When Al2GaInO6 (space group R3) is calculated with MACE-MPA-0 (machine-learned potential), the bulk modulus is 192 GPa.
We ran PBEsol on AlGaInP3 (space group P3m1) and found that its bulk modulus is 78 GPa.
When Hf5ZrN6 (space group P4/mmm) is calculated with MACE-MPA-0 (machine-learned potential), the bulk modulus is 277 GPa.
When Ni2PtCo (space group Pmm2) is calculated with SevenNet-0 (machine-learned potential), the bulk modulus is 226 GPa.
We ran SevenNet-0 (machine-learned potential) on Sn2Co3Ag3 (space group P4mm) and found that its bulk modulus is 92 GPa.
As measured, NbC (Fm-3m) has a bulk modulus of 296 GPa. We ran vdW-DF-cx on rock-salt NbC (space group Fm-3m) and found that its bulk modulus is 315 GPa.
When Pb2CGe (space group Cm) is calculated with PET-MAD-S 1.6 (machine-learned potential), the bulk modulus is 48 GPa.
We ran MACE-MPA-0 (machine-learned potential) on Ta2Si3C5 (space group R3m) and found that its bulk modulus is 160 GPa.